[r²SCAN] BaCaSbF7 [P21/c]: average QTAIM charge of Ba = 1.76 e, average QTAIM charge of Ca = 1.68 e, average QTAIM charge of Sb = 2.21 e, average QTAIM charge of F = -0.81 e
[r²SCAN] Y2Zn2Al3 [Cmcm]: average QTAIM charge of Y = 1.56 e, average QTAIM charge of Zn = -1.02 e
[r²SCAN] Y2RuRh3Si4 [P-4m2]: average QTAIM charge of Y = 1.78 e, average QTAIM charge of Ru = -1.12 e, average QTAIM charge of Rh = -1.13 e, average QTAIM charge of Si = 0.24 e
[r²SCAN] La3 Zn1 [Immm]: average QTAIM charge of La = 0.49 e, average QTAIM charge of Zn = -1.46 e
[r²SCAN] Ni3 Y1 Zn2 [Cmmm]: average QTAIM charge of Y = 1.69 e, average QTAIM charge of Ni = -0.49 e, average QTAIM charge of Zn = -0.11 e
[r²SCAN] Cu1 Ge3 Pt4 Y2 [P-4m2]: average QTAIM charge of Y = 1.85 e, average QTAIM charge of Pt = -1.17 e, average QTAIM charge of Cu = 0.10 e, average QTAIM charge of Ge = 0.28 e
[r²SCAN] cubic Laves phase LaRh2: average QTAIM charge of La = 1.36 e, average QTAIM charge of Rh = -0.68 e
[r²SCAN] In1 Pd9 Y2 [P4/mmm]: average QTAIM charge of Y = 1.73 e, average QTAIM charge of Pd = -0.48 e, average QTAIM charge of In = 0.83 e
[r²SCAN] Al2 Ca1 Ir1 Pt1 [P4/nmm]: average QTAIM charge of Ca = 1.45 e, average QTAIM charge of Ir = -2.19 e, average QTAIM charge of Pt = -3.12 e, average QTAIM charge of Al = 1.93 e
[r²SCAN] Co5 P3 Sc1 [Pnma]: average QTAIM charge of Sc = 1.63 e, average QTAIM charge of Co = 0.09 e, average QTAIM charge of P = -0.69 e
[r²SCAN] Au11 Ni1 Sr1 [C2/m]: average QTAIM charge of Sr = 1.51 e, average QTAIM charge of Ni = 0.34 e, average QTAIM charge of Au = -0.17 e
[r²SCAN] La2 Pt4 Sb1 Si3 [P-4m2]: average QTAIM charge of La = 1.65 e, average QTAIM charge of Pt = -1.38 e, average QTAIM charge of Si = 0.60 e, average QTAIM charge of Sb = 0.43 e
[r2SCAN+rVV10] Ag2 Cs2 Te4 V1 [C222]: average QTAIM charge of Cs = 0.78 e, average QTAIM charge of Ag = 0.09 e, average QTAIM charge of V = 1.19 e, average QTAIM charge of Te = -0.73 e
[r²SCAN] Al1 La3 Pt8 [R3m]: average QTAIM charge of La = 1.60 e, average QTAIM charge of Pt = -0.75 e, average QTAIM charge of Al = 1.19 e
[r2SCAN+rVV10] Cs3 K3 Se2 Te4 [P-62m]: average QTAIM charge of Cs = 0.74 e, average QTAIM charge of K = 0.82 e, average QTAIM charge of Te = -0.78 e, average QTAIM charge of Se = -0.79 e
[r2SCAN+rVV10] Ag1 Cl6 K3 Tl2 [C2/m]: average QTAIM charge of K = 0.85 e, average QTAIM charge of Tl = 0.71 e, average QTAIM charge of Ag = 0.62 e, average QTAIM charge of Cl = -0.77 e